DFT results

Al vacancy in ScAl (space group Pm-3m) was studied in DFT-PBEsol (remark: the same calculation in r2SCAN missed its lab check on diffusion in compounds), where its effective E_f of the defect in stoichiometric material at 300 °C equals 1.09 eV.
a single Ru vacancy on Si-terminated RuSi(210) (CsCl type) (ideal surface with the energetically preferred termination) was studied in DFT-PBEsol (remark: not checked against measurements; this ideal face wouldn't be stable in equilibrium), where its effective formation energy at 300 °C relative to the stoichiometric bulk crystal equals -0.12 eV.
Within DFT-PBEsol, Co–vacancy pair on the Si sublattice in CoSi₂ (space group Fm-3m, No. 225) (remark: the same calculation in r2SCAN missed its lab check on diffusion in compounds; its lowest form is 2 × Si vacancy plus Co interstitial) is found to have an effective E_f of the defect in stoichiometric material at 300 °C of 4.73 eV.
the Cu vacancy on Al-terminated D513 Cu2Al3(0001) (ideal cut) was studied in DFT-r2SCAN (remark: not checked against measurements; its lowest form is Al vacancy plus Al on Cu's site; another, rearranged cut of this plane is lower; this ideal face wouldn't be stable in equilibrium), where its effective formation energy at 300 °C relative to the stoichiometric bulk crystal equals 1.12 eV.
Within DFT-r2SCAN, a Pt interstitial (Ptᵢ) in Pt₂Si (space group I4/mmm, No. 139) (remark: not checked against measurements) is found to have an effective E_f of the defect in stoichiometric material at 300 °C of 2.87 eV.
the Ca adatom on Al₂Ca(100) (C15 structure, Ca termination) (ideal surface with the energetically preferred termination) was studied in RPBE (remark: not checked against measurements; this ideal face wouldn't be stable in equilibrium), where its effective formation energy at 300 °C relative to the stoichiometric bulk crystal equals 0.58 eV.
Within DFT-r2SCAN, a Mo interstitial (Moᵢ) in Al₈Mo₃ (space group C2/m, No. 12) (unit cell angle β = 101°) (remark: not checked against measurements; its lowest form is Mo on Al's site plus Al interstitial) is found to have an effective E_f of the defect in stoichiometric material at 300 °C of 5.67 eV and a pairing energy (Mo on Al's site and Al interstitial, positive means attraction) of 0.28 eV.
An Al vacancy (Vac_{Al}) in Al₃V (space group I4/mmm, No. 139) (tetragonal D0_22-ordered, space group I4/mmm (No. 139)) was studied in DFT-r2SCAN (remark: this method missed its lab check on diffusion in compounds; uses lower magnetic states in which it wasn't relaxed), where its effective E_f of the defect in stoichiometric material at 300 °C equals 1.96 eV.
Within DFT-r2SCAN, the vacancy left by removing one Zr atom from the Al/Zr-terminated (001) surface of CrB-type ZrAl (unreconstructed surface) (remark: not checked against measurements; its lowest form is Al vacancy plus Al on Zr's site; may include the magnetism of the slab's underside; uses lower magnetic states in which it wasn't relaxed; this ideal face wouldn't be stable in equilibrium) is found to have an effective formation energy at 300 °C relative to the stoichiometric bulk crystal of 0.74 eV.
Within DFT-r2SCAN, the Al adatom on Al-terminated L12 Al3Lu(110) (ideal cut, lowest-energy termination) (remark: not checked against measurements; this ideal face wouldn't be stable in equilibrium) is found to have an effective formation energy at 300 °C relative to the stoichiometric bulk crystal of 0.10 eV.
Within DFT-r2SCAN, surface V_Si on NiSi(011) (MnP prototype, Si termination) (ideal surface with the energetically preferred termination) (remark: not checked against measurements) is found to have an effective formation energy at 300 °C relative to the stoichiometric bulk crystal of 0.59 eV.
Within DFT-PBEsol, the Al adatom on the CsCl-type RuAl(100) surface with Al termination (ideal surface with the energetically preferred termination) (remark: not checked against measurements; uses lower magnetic states in which it wasn't relaxed) is found to have an effective formation energy at 300 °C relative to the stoichiometric bulk crystal of 2.03 eV.
Within DFT-PBEsol, the Si adatom on Si/Ti-terminated C54 TiSi2(100) (ideal cut, with a the shortest axis and c the longest) (remark: not checked against measurements; this ideal face wouldn't be stable in equilibrium) is found to have an effective formation energy at 300 °C relative to the stoichiometric bulk crystal of -1.19 eV.
Within DFT-r2SCAN, the Y vacancy on Al/Y-terminated D019 Al3Y(10-10) (ideal surface with the energetically preferred termination) (remark: not checked against measurements) is found to have an effective formation energy at 300 °C relative to the stoichiometric bulk crystal of 0.71 eV.
the Cu vacancy on Al/Cu-terminated C2/m CuAl(20-1) (top atoms shifted to the lowest form found in the cut's own cell, cell with β = 125°) was studied in DFT-PBEsol (remark: not checked against measurements; this form of the face wouldn't be stable in equilibrium), where its effective formation energy at 300 °C relative to the stoichiometric bulk crystal equals -0.02 eV.
the Ti vacancy on Al-terminated L10 TiAl(100) (ideal surface with the energetically preferred termination) was studied in DFT-PBEsol (remark: not checked against measurements; its lowest form is Al vacancy plus Al on Ti's site; uses lower magnetic states in which it wasn't relaxed), where its effective formation energy at 300 °C relative to the stoichiometric bulk crystal equals 1.10 eV.